Simulation summary

| Formula | System | Functional | Remark | log10(r_net / s⁻¹) per site at 150 °C, competing reactions neglected | log10(r_net / s⁻¹) per site at 250 °C, competing reactions neglected | log10(r_net / s⁻¹) per site at 350 °C, competing reactions neglected | log10(r_net / s⁻¹) per site at 450 °C, competing reactions neglected |
|---|---|---|---|---|---|---|---|
| Si(100) (2×1) reconstructed surface with every dimer atom capped by one H | reaction HfCp2Me2 → Hf(C5H5)2Me* + Me* (opening one of the surface's Si-Si bonds; HfCp2Me2 = bis(cyclopentadienyl)dimethylhafnium), lateral cell area 1.18 nm², under 10 Pa of gas | transition-state theory on ωB97M-V//r2SCAN+rVV10 | r2SCAN+rVV10 missed its lab check on sticking probabilities; a lower path may exist; with estimated vibrations | -21.9 | -18.1 | -15.6 | -13.7 |